At the r²SCAN+rVV10 level, a Si atom (in a molecule with no bond to the surface; bonded to 3 O and C) of intact adsorbed (3-aminopropyl)triethoxysilane on α-cristobalite SiO2(101) surface with 4.9 single silanol groups per nm² (coverage 0.61 × 10¹⁴ cm⁻²) shows a minimum Si–O bond length of 1.63 angstrom, a maximum Si–O bond length of 1.65 angstrom, a Si–C bond length of 1.86 angstrom and a vertical distance above the highest heavy atom of the adsorbate-free surface of 3.0 angstrom.